Crystal  Symmetry  Method  Lowest zone-center optical phonon frequency (negative if imaginary) [cm⁻¹]
Al3NAsSb  P3m1  PBEsol  41.40